P6_3mc ZnO with a substitutional Y_Zn concentration of 5.9×10²⁰ cm⁻³ (1.39% of Zn sites), periodic array of neutral dopants, at the undoped r2SCAN lattice, no spin-orbit coupling by TASK on r2SCAN geometries (remark: the same calculation in HSE06 missed its lab check) → Drude effective mass in the c direction of the dopant-free host with the same number of electrons in rigid bands 0.386 m₀, free-carrier optical mass for light polarized perpendicular to c (rigid-band host, equal electron concentration) 0.404 m₀
Si/Ti-terminated (131) surface of C54-type TiSi2 containing one In-on-Ti point defect 2.8 Å deep, axes a < b < c by RPBE on rescaled rev-vdW-DF2 geometries (remark: the same calculation in rev-vdW-DF2 missed its lab check on pure metals) → ΔE_sub (In from InH3(g) − 3/2 H2(g), Ti to Ti(s)) 2.18 eV, energy of segregation from the corresponding site 4.6 Å deep to this site (negative if favorable) 0.14 eV